Simulation summary

optB86b-vdW run on Fe2Si3 (P-3m1, trigonal), Al-for-Fe substitution, on 1 of 18 sublattice sites (remark: doubtful: it includes the strain energy of another functional's geometry) finished: ΔE_sub = 1.27 eV